an N vacancy with added H near the interface of h-BN on monolayer MoS2 (1.8 Å into the h-BN from interface 1) was studied in r2SCAN+rVV10 (remark: one site in one model; its depth differs with its charge; this method missed its lab check), where its length of the B-H bond, charge 0 equals 1.194 angstrom, its harmonic B-H stretching-mode wavenumber (q = 0) equals 2564 cm-1, its anharmonic B-H stretch wavenumber, charge state 0 equals 2456 cm-1, its harmonic B-D stretch wavenumber at charge state 0 equals 1889 cm-1 and its anharmonic ν(B-D), q = 0 equals 1831 cm-1.